r²SCAN gives Al₆Co₆Nb₂TaW (#107) a net magnetic moment μ of 0.4 μB/atom.
rev-vdW-DF2 predicts that a neutral missing S atom (VS) in CHfSZr (#164) (32-atom cell) has a density of electronic states g(E) within roughly 0.4 eV on either side of the Fermi level of 0.267 states/eV per atom.
r²SCAN gives an AlCoRh₂(110) slab (#225) (6.3 Å film) a density of electronic states g(E) within roughly 0.2 eV on either side of the Fermi level of 0.474 states/eV per atom, a spin polarisation of the electronic states near the Fermi level of -49.94 % and a maximum atom-resolved spin moment of 2.441 μB.
HISS predicts that a neutral missing F atom (VF) (site 3 of 3) in Ruddlesden-Popper Cu₂F₇K₃ (24-atom cell) has a M_tot per cell of 3 μB and a maximum atom-resolved spin moment of 0.741 μB.